| Formula | Symmetry | System | Method | Strain energy per atom [meV atom⁻¹] | σ (uniaxial, tension positive) [GPa] |
|---|---|---|---|---|---|
| GeSc4Se7 | P-3m1 | +2.25% uniaxial strain parallel to [11-20] | rev-vdW-DF2 | 3.038 | 1.834 |